DFT results

Sc<sub>3</sub>IrO<sub>6</sub> (space group R-3), V<sub>O</sub> center by r²SCAN, against HSE06's band edges -> O vacancy's donor level below the conduction-band bottom 3.20 eV
BaBi2O6 (space group P-31m), O vacancy by r²SCAN, against HSE06's band edges -> O vacancy's donor level below the conduction-band bottom 0.87 eV, defect's deepest level, from the nearer band edge 1.03 eV
LuTaO<sub>4</sub> (space group P2/c), V<sub>O</sub> center by r²SCAN, against HSE06's band edges -> O vacancy's donor level below the conduction-band bottom 1.96 eV, defect's deepest level, from the nearer band edge 1.96 eV, defect's acceptor level, above the valence-band top 4.93 eV
zircon-type ScPO<sub>4</sub>, V<sub>O</sub> center by r²SCAN, against HSE06's band edges -> O vacancy's donor level below the conduction-band bottom 3.92 eV, defect's deepest level, from the nearer band edge 2.78 eV